Rh (Fm-3m), interstitial I, most stable site, I next to 6 Rh by r²SCAN → Bader charge of I 0.65 e, Bader volume of I 14.4 Å³